We ran HSE06 on r2SCAN geometries on an O atom (bonded to 2 In and 2 Zn; 2.64 Å from the defect) at interstitial H (charge +1; as a hydroxyl; nearest metals Zn at 2.5 Å, In at 2.6 Å, Ga at 2.7 Å, In at 2.8 Å and Zn at 2.9 Å) in amorphous oxide with a metal composition of In:Ga:Zn = 1:1:4 (remark: such values missed their lab check; a learned potential made the glass) and found that its ¹⁷O C_Q is 3.87 MHz.

We ran rev-vdW-DF2 on SiHN(CH3)2* → SiN(CH3)2* + H* on the Si-terminated tetragonal WSi2(112) surface (remark: this method missed its lab check; the surface itself rearranges; the barrier may be too low, as DFT didn't follow the whole path) and found that its transition-state energy relative to the adsorbed reactant is 0.94 eV.

We ran DFT (r2SCAN) on an O atom (bonded to 1 In and 2 Zn; 3.61 Å from the defect) at interstitial H (charge -1; as a hydroxyl; nearest metals In at 2.5 Å, Zn at 2.5 Å, In at 2.9 Å, Zn at 3.0 Å and In at 3.2 Å) in amorphous oxide with a metal composition of In:Ga:Zn = 2:2:1 (remark: such values missed their lab check; a learned potential made the glass; metals trap two of the electrons, and in HSE06 such forms are almost never as stable as charge +1; includes a lasting rearrangement of the glass) and found that its ¹⁷O C_Q is 3.59 MHz and its quadrupole asymmetry parameter η is 0.36.

When a C atom (bonded to 3 H and Si; one of 3 alike) of intact adsorbed SiMe3(NMe2) on bare Si(100) in the p(2×2) buckled-dimer reconstruction (adsorbed at a surface density of 0.85 × 10¹⁴ per cm²) is calculated with HSE06 ΔSCF on r2SCAN+rVV10 geometries (remark: not checked against measurements), the ΔEB(C 1s) relative to C bound to one Si and 3 H in gaseous (CH3)3SiN(CH3)2 is -0.04 eV.

We ran HSE06+rVV10 on r2SCAN+rVV10 geometries on lone Ir atom on a substrate-free pristine 1H-MoSe2 single layer (remark: the same calculation in r2SCAN+rVV10 missed its lab check) and found that its binding strength at the deepest site, measured from the isolated atom (positive if bound) is 2.86 eV and its penetration transition-state energy vs. free atom is -2.04 eV.

When *MoOCl4 → *MoCl4 + *O on Mo(110) predosed with chlorine to 8.0 atoms nm⁻² (supercell area of 1.12 nm²) is calculated with optB88-vdW//rev-vdW-DF2 (remark: the same calculation in rev-vdW-DF2 missed its lab check on clean surfaces' barriers; the layer rearranges into a higher form than its reference, and a lower one may exist; any barrier to entering the layer is left out), the transition-state energy referenced to the vapour-phase reactant is -1.00 eV.

We ran DFT (r2SCAN) on a Zn atom (neighbours O at 1.97, 1.97, 2.03 and 2.09 Å; H at 1.82 Å; nearest metal In at 2.90 Å; 1.82 Å from the defect) at interstitial H (charge 0; as H on metal; nearest metals Zn at 1.8 Å, Zn at 1.8 Å, Zn at 2.9 Å, Zn at 3.1 Å and In at 3.6 Å) in non-crystalline In-Zn oxide of metal composition In:Zn = 1:1 (remark: a learned potential made the glass; the isotropic part lacks core polarization; this form is never the stable one in HSE06) and found that its isotropic value of the ⁶⁷Zn hyperfine A tensor is -46.0 MHz, its zinc-67 principal hyperfine parameter A of smallest magnitude is -32.0 MHz, its ⁶⁷Zn hyperfine coupling Ayy (intermediate-magnitude principal value) is -49.9 MHz and its largest-magnitude ⁶⁷Zn A-tensor principal component is -56.1 MHz.

We ran r2SCAN+rVV10 on parallel-stacked bilayer MoSe2 along the AbA BcB → AbA CaC sliding path (anion sites in capitals, lowest plane first, at a biaxial strain of -1%) (remark: not checked against measurements) and found that its shear domain wall energy (Frenkel-Kontorova model) is 0.876 eV/nm, its tensile domain wall energy γDW from the Frenkel-Kontorova model is 1.409 eV/nm and its tensile DW width (FK model) is 6.84 nm.

We ran rev-vdW-DF2 on r2SCAN+rVV10 geometries on one Ar atom in hydrogen-free a-SiOC containing 9 at.% carbon (Si42C10O64 cell) (remark: not checked against measurements; the glass is a bond-switching model) and found that its solution energy E_sol at the lowest-energy site (gas-phase reference, negative = bound, median over 5 simulation cells) is -0.27 eV.

When Nb on Ga's site in zinc-blende GaAs in F-43m (neutral, 2 unpaired electrons, 1e20 defects/cm³) is calculated with HSE06 (partly with r2SCAN force constants) + T-matrix and Boltzmann transport (remark: the same calculation in r2SCAN missed its lab check; leaves out scattering by the defect's spin or reorientation; from a small supercell, whose images affect the defect strongly), the lattice thermal conductivity reduction at room temperature is 29 % and the extra thermal resistivity at room temperature is 9.1 m K/kW.

When NbCl5 + N2H4 → Nb(NH2NH)Cl4 + HCl (gas-phase protonolysis) is calculated with ωB97X-D3(BJ), the entropy of reaction at 298 K and 1 bar is -22.1 J/(mol K) and the ΣZPE(products) − ΣZPE(reactants) is -9.3 kJ/mol.

When a free-standing (111) film of 5 cation layers cut from cubic P-43m ZrO2 (at -6% biaxial strain, bare, held to its symmetry) is calculated with r2SCAN+rVV10 (remark: not checked against measurements; keeps its phase only while its symmetry is held), the layer-averaged cation Bader charge (cation layer 1, numbered from the positive face of the polarisation) is 2.67 e, the layer-averaged cation Bader charge (cation layer 2, numbered from the positive face of the polarisation) is 2.68 e, the layer-averaged cation Bader charge (cation layer 3, numbered from the positive face of the polarisation) is 2.68 e, the layer-averaged cation Bader charge (cation layer 4, numbered from the positive face of the polarisation) is 2.68 e and the layer-averaged cation Bader charge (cation layer 5, numbered from the positive face of the polarisation) is 2.67 e.

When Sb_In in bixbyite diindium trioxide (In site with S6 symmetry, charge state +2, free-carrier scattering neglected, defect concentration 1 × 10²⁰ cm⁻³) is calculated with HSE06 (partly with r2SCAN force constants) + T-matrix and Boltzmann transport (remark: the same calculation in r2SCAN missed its lab check on dopants that give free carriers; the defect's scattering is probably a little low), the κ_lat at room temperature with boundary scattering (L = 20 nm) is 3.61 W/(m·K), the κ_lat at room temperature with boundary scattering (L = 100 nm) is 5.94 W/(m·K) and the κ_lat at room temperature with boundary scattering (L = 1000 nm) is 9.86 W/(m·K).

We ran ωB97M-V//ωB97X-D3(BJ) on the gas-phase dissociation GaMe2(OSiH3)⁻ → GaMe2 + SiH3O⁻ (remark: not checked against measurements) and found that its dissociation energy at 0 K is 1.96 eV.

When polar orthorhombic (Pca21) Hf0.5Zr0.5O2 with Sn on 12.5% of the cation sites (cell and ions relaxed to zero stress, single Hf14Zr14Sn4O64 SQS cell, single-domain state, 1 along the long axis, 3 along P measured from the fluorite phase) is calculated with DFT (LDA) (remark: not checked against measurements), the e33 is -1.98 C m⁻², the e31 is -2.01 C m⁻², the e32 is -1.70 C m⁻², the e15 is -0.26 C m⁻² and the e24 is 0.57 C m⁻².

When the gas-phase dissociation ZnH(OtBu) → ZnH + OtBu is calculated with CCSD(T)//ωB97X-D3(BJ) (remark: not checked against measurements), the bond dissociation energy at 0 K is 4.11 eV.

We ran ωB97X-D3(BJ) on an intermediate complex in the ligand exchange B(CH3)3 + Zn(C2H5)2 → B(CH2CH3)(CH3)2 + Zn(C2H5)(CH3) in the gas phase (S = 0, new bonds formed and old bonds not yet broken) and found that its ΔS(298 K, 1 bar) relative to separated reactants is -197.9 J/(mol K), its hydrogen–zinc interatomic distance for the additional bond joining the reactants is 2.09 Å, its bond order (Mayer) of the additional H···Zn bonding interaction between the reactants is 0.12, its boron–zinc interatomic distance for the additional bond joining the reactants is 2.12 Å, its bond order (Mayer) of the additional B···Zn bonding interaction between the reactants is 0.16 and its carbon–zinc interatomic distance for the additional bond joining the reactants is 2.32 Å.

We ran PBEsol + non-self-consistent spin-orbit coupling on rescaled r2SCAN geometries on a freestanding 2.37 nm (111) film of metallic silver in Fm-3m (10 atomic layers thick, [10-1] transport direction, T = 300 K) (remark: not checked against measurements) and found that its width-normalized ballistic conductance is 27.7 G₀/nm, its ballistic conductance per unit cross-sectional area is 0.917 ×10¹⁵ S/m², its ballistic conductance per unit area relative to bulk is 0.992 and its bulk-normalized conductivity (CRTA, same τ as bulk) is 0.944.

We ran hybrid DFT (HSE06) on the (Mg_Si–Vac_N) defect complex in β-trisilicon tetranitride (charge 0, spin 1/2, on the N site with 3 Si at a mean 1.73 Å, about Cs symmetry, nucleus: N with 3 Si at 1.69 to 1.76 Å, 1.69 Å from the atom with the most spin, mean of 2 alike) (remark: this charge is never the stable one) and found that its ¹⁴N Fermi contact hyperfine constant is 5.35 MHz, its ¹⁴N anisotropic hyperfine constant b (A∥ = a + 2b) is 1.56 MHz, its e²Qq/h (¹⁴N) is -2.31 MHz, its η is 0.25, its site spin magnetisation (Voronoi-cell integration) is 0.028 electrons and its s-projected spin magnetization within the atom's PAW sphere is 0.002 electrons.

When a Ga atom (bonded to 4 O; 3.92 Å from the defect) at an O vacancy (charge +2; the missing O was bonded to 2 In and 1 Zn; nearest metals Zn at 2.0 Å, In at 2.4 Å, In at 2.5 Å, In at 3.4 Å and In at 3.5 Å) in amorphous oxide with a metal composition of In:Ga:Zn = 5:1:3 is calculated with HSE06 on r2SCAN geometries (remark: such values missed their lab check; a learned potential made the glass), the ⁷¹Ga quadrupole coupling C_Q (eQV_zz/h) is 19.3 MHz.

When anti-site disordering in Al3Ni in Pnma (degree of long-range order η = 0.75, 1 for perfect order, 0 for a random alloy, no lattice vibrations, isotropic average) is calculated with LDA + Kubo-Greenwood on PBEsol geometries (remark: not checked against measurements), the residual (zero-temperature) resistivity is 55.9 μΩ-cm.

We ran r2SCAN+rVV10 on wz-Al0.67Sc0.33N:Mg,Ti with 2.08% Mg and 2.08% Ti as percentages of all cation sites (0 GPa, one Al30Sc16TiMgN48 quasirandom supercell, spatially uniform +P to −P switching through P6_3/mmc) (remark: this method missed its lab check; real films switch at far lower fields) and found that its forward-switching intrinsic Ec, from the steepest gradient of the energy–polarization path is 10.9 MV/cm and its ideal coercive field from the steepest point of the switching energy profile, backward is 10.1 MV/cm.

When an extra Ru atom in amorphous La2O3 (Fermi level at mid-gap) is calculated with DD-PBE0 on r2SCAN geometries (remark: not checked against measurements; a learned potential made the glass), the lowest-energy charge state is 3 e.

We ran B2GP-PLYP-D3(BJ)//ωB97X-D3(BJ) on the gas-phase electron-impact dissociative ionization e + MoCl(CO)5 → MoCl(CO)4⁺ + CO + 2e (remark: not checked against measurements; a ground state's spin is unsure) and found that its thermochemical threshold at 0 K is 9.18 eV.